| Crystal | Space group | System | Theory | Remark | Result |
|---|---|---|---|---|---|
| alpha-quartz germania | - | complex formed by a silicon substitutional on germanium and a hafnium substitutional on germanium, charge 0 | r²SCAN | such values missed their lab check | initial-state O 1s ΔBE referenced to the defect-free host (1 atom, distance to defect center 2.9 Å, algebraic maximum over 3 nonequivalent sites at that distance) 0.12 eV; defect-induced change in the 1s binding energy of one oxygen atom 3.2 Å from the center of the defect (initial-state model, relative to the perfect crystal) -0.56 eV; defect-induced change in the 2p binding energy of one germanium atom 3.5 Å from the center of the defect (initial-state model, relative to the perfect crystal) 0.08 eV; initial-state Ge 2p BE shift vs. pristine bulk (one atom at 3.8 Å from the defect center, lower-valued of 2 distinct environments there) -0.14 eV; initial-state Ge 2p core-level binding energy shift relative to the pristine crystal for an atom 3.8 Å from the defect center (higher value of 2 inequivalent site types at that distance) -0.02 eV; defect-induced change in the 2p binding energy of one germanium atom 4.1 Å from the center of the defect (initial-state model, relative to the perfect crystal) -0.15 eV |
| cubic Sc2O3 | Ia-3 | vacancy of O next to interstitial H, charge -1 | r²SCAN | such values missed their lab check | initial-state O 1s BE shift vs. pristine bulk (one atom at 3.6 Å from the defect center, lower-valued of 2 distinct environments there) -0.21 eV; initial-state O 1s core-level binding energy shift relative to the pristine crystal for an atom 3.6 Å from the defect center (higher value of 2 inequivalent site types at that distance) -0.13 eV |